Computed values

A (11-20) slab of HfTaC2 (R-3m) (8.0 Å film) was studied in DFT-PBE, where its surface energy per unit area equals 3.38 J m-2.

The (100) surface of Sc2InN3 (C2/m) (4.8 Å film) was studied in DFT-PBE (remark: doubtful: it includes the strain energy of another functional's geometry), where its surface energy per unit area equals 1.97 J m-2.